Computed values

LaAg (Pm-3m) by r2SCAN meta-GGA (remark: without LO-TO splitting) => top zone-centre optical mode 96 1/cm
cubic ruthenium silicide (RuSi$_2$) (Fm$\bar{3}$m, cubic) by optB88-vdW (remark: without LO-TO splitting) => top zone-centre optical mode 242 1/cm